First-principles data

We ran r²SCAN with semicore states on an O atom (bonded to 1 In, 1 Ga and 1 Zn at 1.88 to 2.03 Å) in a-In–Ga–Zn–O with cation ratio In:Ga:Zn = 2:1:2 (quenched sample no. 6, free of defects) (remark: such values missed their lab check; a learned potential made the glass) and found that its ¹⁷O QCC (C_Q) is 6.26 MHz. We ran LAK on r²SCAN geometries on an O atom (neighbours Ga at 1.86 Å (which has 5 O), Zn at 2.05 Å (4 O), In at 2.14 Å (5 O), In at 2.30 Å (6 O); 2.92 Å from the defect) at an O vacancy holding two H (charge 0; as two H on metals; the missing O was bonded to 2 In and 2 Ga; nearest metals Ga at 1.6 Å, Ga at 1.9 Å, In at 2.9 Å, In at 3.4 Å and In at 3.5 Å) in a-In–Ga–Zn–O with cation ratio In:Ga:Zn = 3:2:1 (remark: such values missed their lab check; a learned potential made the glass; includes a lasting rearrangement of the glass; the sign means little, as η is near 1) and found that its ¹⁷O QCC (C_Q) is -1.69 MHz and its asymmetry parameter η of the electric field gradient tensor is 0.86. We ran r²SCAN with semicore states on an O atom (bonded to 1 Ga and 2 Zn at 1.82 to 1.95 Å) (the lower in coupling of 2 such) in Ga-Zn-O in the amorphous phase (Ga:Zn at. ratio 1:1) (quenched sample no. 6, free of defects) (remark: such values missed their lab check; a learned potential made the glass) and found that its ¹⁷O QCC (C_Q) is 5.49 MHz. We ran LAK on r²SCAN geometries on an O atom (bonded to 1 In and 2 Ga at 1.82 to 2.14 Å) in amorphous In-Ga oxide (In:Ga = 2:1) (defect-free, quenched sample 5) (remark: such values missed their lab check; a learned potential made the glass; the sign means little, as η is near 1) and found that its ¹⁷O QCC (C_Q) is 3.88 MHz. When an O atom (bonded to 4 In; 3.72 Å from the defect) at an O vacancy (charge +2; the missing O was bonded to 1 In, 1 Ga and 1 Zn; nearest metals Zn at 1.8 Å, Ga at 2.0 Å, In at 2.6 Å, In at 3.3 Å and In at 3.4 Å) in amorphous In-Ga-Zn oxide (In:Ga:Zn = 3:1:2) is calculated with HSE06 on r²SCAN geometries (remark: such values missed their lab check; a learned potential made the glass; the structure isn't a minimum in HSE06), the ¹⁷O QCC (C_Q) is 5.35 MHz. We ran r2SCAN meta-GGA on an O atom (bonded to 4 Zn; 3.17 Å from the defect) at an O vacancy (charge 0; the missing O was bonded to 4 Zn; nearest metals Zn at 1.6 Å, Zn at 1.7 Å, Zn at 1.7 Å, Zn at 2.0 Å and Zn at 3.1 Å) in Ga-Zn-O in the amorphous phase (Ga:Zn at. ratio 1:5) (remark: such values missed their lab check; a learned potential made the glass) and found that its ¹⁷O QCC (C_Q) is -2.27 MHz and its asymmetry parameter η of the electric field gradient tensor is 0.71. We ran r2SCAN meta-GGA on an O atom (bonded to 1 Ga and 3 Zn; to 3 Zn without the defect; 3.56 Å from the defect) at interstitial H (charge +1; as a hydroxyl; nearest metals Ga at 2.5 Å, In at 2.7 Å, Zn at 2.7 Å, Zn at 2.7 Å and Zn at 2.9 Å) in a-In–Ga–Zn–O with cation ratio In:Ga:Zn = 1:1:2 (remark: such values missed their lab check; a learned potential made the glass) and found that its ¹⁷O QCC (C_Q) is -1.57 MHz and its asymmetry parameter η of the electric field gradient tensor is 0.41. When an O atom (bonded to 4 In; 3.54 Å from the defect) at interstitial H (charge -1; as a hydroxyl; nearest metals In at 2.5 Å, In at 2.6 Å, In at 2.6 Å, Ga at 2.7 Å and Zn at 3.0 Å) in a-In–Ga–Zn–O with cation ratio In:Ga:Zn = 5:1:3 is calculated with r2SCAN meta-GGA (remark: such values missed their lab check; a learned potential made the glass; it may ionize in a larger cell; metals trap two of the electrons, and in HSE06 such forms are almost never as stable as charge +1), the ¹⁷O QCC (C_Q) is 3.16 MHz and the asymmetry parameter η of the electric field gradient tensor is 0.85. When an O atom (bonded to 2 Ga and 1 Zn; 3.05 Å from the defect) at interstitial H (charge -1; as H on metal; nearest metals Ga at 1.6 Å, Zn at 1.8 Å, Zn at 3.0 Å, Ga at 3.4 Å and Ga at 3.4 Å) in amorphous Ga-Zn oxide (Ga:Zn = 2:1) is calculated with LAK on r²SCAN geometries (remark: such values missed their lab check; a learned potential made the glass; usually not the lowest form at this charge), the ¹⁷O QCC (C_Q) is 4.73 MHz. We ran LAK on r²SCAN geometries on an O atom (bonded to 3 In at 2.05 to 2.09 Å) in In-Ga-O in the amorphous phase (In:Ga at. ratio 1:2) (quenched sample no. 8, free of defects) (remark: such values missed their lab check; a learned potential made the glass) and found that its ¹⁷O QCC (C_Q) is 4.90 MHz. We ran LAK on r²SCAN geometries on an O atom (bonded to 4 In; 3.34 Å from the defect) at interstitial H (charge -1; as a hydroxyl; nearest metals In at 2.2 Å, In at 2.5 Å, Zn at 2.5 Å, In at 2.9 Å and Zn at 3.2 Å) in In-Zn-O in the amorphous phase (In:Zn at. ratio 2:1) (remark: such values missed their lab check; a learned potential made the glass; it may ionize in a larger cell; metals trap two of the electrons, and in HSE06 such forms are almost never as stable as charge +1) and found that its ¹⁷O QCC (C_Q) is 1.47 MHz. When an O atom (bonded to 1 In, 1 Ga and 1 Zn at 1.84 to 2.20 Å) in a-In–Ga–Zn–O with cation ratio In:Ga:Zn = 1:1:4 (quenched sample no. 6, free of defects) is calculated with LAK on r²SCAN geometries (remark: such values missed their lab check; a learned potential made the glass), the ¹⁷O QCC (C_Q) is 3.42 MHz. We ran HSE06 on r²SCAN geometries on an O atom (bonded to 2 In and 1 Ga; 3.26 Å from the defect) at interstitial H (charge +1; as a hydroxyl; nearest metals Ga at 2.4 Å, Ga at 2.4 Å, Ga at 2.8 Å, Zn at 3.0 Å and Ga at 3.1 Å) in a-In–Ga–Zn–O with cation ratio In:Ga:Zn = 1:4:1 (remark: such values missed their lab check; a learned potential made the glass) and found that its ¹⁷O QCC (C_Q) is 6.81 MHz. We ran r2SCAN meta-GGA on an O atom (bonded to 3 In and 1 Zn; 3.85 Å from the defect) at interstitial H (charge -1; as a hydroxyl; nearest metals Zn at 2.5 Å, In at 2.6 Å, In at 2.8 Å, In at 2.9 Å and In at 3.3 Å) in a-In–Ga–Zn–O with cation ratio In:Ga:Zn = 10:1:1 (remark: such values missed their lab check; a learned potential made the glass; it may ionize in a larger cell; metals trap two of the electrons, and in HSE06 such forms are almost never as stable as charge +1) and found that its ¹⁷O QCC (C_Q) is 4.18 MHz and its asymmetry parameter η of the electric field gradient tensor is 0.33. We ran HSE06 on r²SCAN geometries on an O atom (bonded to 3 Ga; 3.92 Å from the defect) at an O vacancy holding one H (charge -1; as H on metal; the missing O was bonded to 3 Ga; nearest metals Ga at 1.4 Å, Ga at 1.5 Å, Ga at 2.6 Å, Ga at 2.8 Å and Ga at 3.4 Å) in a-Ga2O3 (remark: such values missed their lab check; a learned potential made the glass; the structure isn't a minimum in HSE06; metals trap two of the electrons) and found that its ¹⁷O QCC (C_Q) is -4.66 MHz. We ran r²SCAN with semicore states on an O atom (bonded to 2 Ga and 1 Zn at 1.80 to 1.96 Å) in a-In–Ga–Zn–O with cation ratio In:Ga:Zn = 2:3:1 (quenched sample no. 7, free of defects) (remark: such values missed their lab check; a learned potential made the glass) and found that its ¹⁷O QCC (C_Q) is 4.99 MHz. We ran LAK on r²SCAN geometries on an O atom (bonded to 3 In and 1 Zn; to 2 In and 1 Zn without the defect; 3.74 Å from the defect) at interstitial H (charge +1; as a hydroxyl; nearest metals Zn at 2.3 Å, Zn at 2.5 Å, In at 2.6 Å, In at 2.8 Å and In at 2.8 Å) in a-In–Ga–Zn–O with cation ratio In:Ga:Zn = 3:1:1 (remark: such values missed their lab check; a learned potential made the glass; includes a lasting rearrangement of the glass) and found that its ¹⁷O QCC (C_Q) is 3.64 MHz. When an O atom (bonded to 3 Ga at 1.85 to 1.98 Å) in In-Ga-O in the amorphous phase (In:Ga at. ratio 1:5) (quenched sample no. 7, free of defects) is calculated with LAK on r²SCAN geometries (remark: such values missed their lab check; a learned potential made the glass), the ¹⁷O QCC (C_Q) is 5.07 MHz. We ran HSE06 on r²SCAN geometries on an O atom (bonded to 1 In and 2 Ga; 2.56 Å from the defect) at an O vacancy (charge 0; the missing O was bonded to 2 In and 2 Ga; nearest metals Ga at 1.7 Å, In at 2.3 Å, Ga at 2.4 Å, In at 2.5 Å and Ga at 3.5 Å) in In-Ga-O in the amorphous phase (In:Ga at. ratio 3:1) (remark: such values missed their lab check; a learned potential made the glass; the structure isn't a minimum in HSE06; it may ionize in a larger cell; the sign means little, as η is near 1) and found that its ¹⁷O QCC (C_Q) is -5.01 MHz. We ran r2SCAN meta-GGA on an O atom (bonded to 4 In; 2.46 Å from the defect) at an O vacancy holding two H (charge +2; as one H on metal and a hydroxyl; the missing O was bonded to 4 In; nearest metals In at 2.1 Å, In at 2.1 Å, In at 2.4 Å, In at 2.6 Å and In at 3.5 Å) in a-In2O3 (remark: such values missed their lab check; a learned potential made the glass) and found that its ¹⁷O QCC (C_Q) is -1.83 MHz and its asymmetry parameter η of the electric field gradient tensor is 0.88. When an O atom (bonded to 1 Ga and 2 Zn; 2.71 Å from the defect) at an O vacancy holding one H (charge -1; as H on metal; the missing O was bonded to 4 Zn; nearest metals Zn at 1.8 Å, Zn at 1.8 Å, Zn at 2.0 Å, Zn at 2.2 Å and Ga at 3.1 Å) in Ga-Zn-O in the amorphous phase (Ga:Zn at. ratio 1:2) is calculated with r2SCAN meta-GGA (remark: such values missed their lab check; a learned potential made the glass; it may ionize in a larger cell; metals trap two of the electrons, and in HSE06 such forms are almost never as stable as charge +1; the sign means little, as η is near 1), the ¹⁷O QCC (C_Q) is 4.80 MHz and the asymmetry parameter η of the electric field gradient tensor is 0.96. We ran LAK on r²SCAN geometries on an O atom (bonded to 2 In and 1 Ga at 1.85 to 2.12 Å) in a-In–Ga–Zn–O with cation ratio In:Ga:Zn = 1:2:1 (quenched sample no. 7, free of defects) (remark: such values missed their lab check; a learned potential made the glass) and found that its ¹⁷O QCC (C_Q) is 5.34 MHz. When an O atom (bonded to 2 In and 2 Zn at 1.94 to 2.47 Å) in a-In–Ga–Zn–O with cation ratio In:Ga:Zn = 2:1:3 (quenched sample no. 6, free of defects) is calculated with r²SCAN with semicore states (remark: such values missed their lab check; a learned potential made the glass), the ¹⁷O QCC (C_Q) is -2.83 MHz. We ran LAK on r²SCAN geometries on an O atom (bonded to 1 In and 2 Ga; 3.47 Å from the defect) at an O vacancy holding one H (charge -1; as H on metal; the missing O was bonded to 1 In, 2 Ga and 1 Zn; nearest metals Ga at 1.5 Å, Zn at 1.7 Å, In at 2.4 Å, Ga at 2.5 Å and Ga at 2.9 Å) in a-InGaZnO4 (remark: such values missed their lab check; a learned potential made the glass; it may ionize in a larger cell; metals trap two of the electrons, and in HSE06 such forms are almost never as stable as charge +1) and found that its ¹⁷O QCC (C_Q) is 4.21 MHz.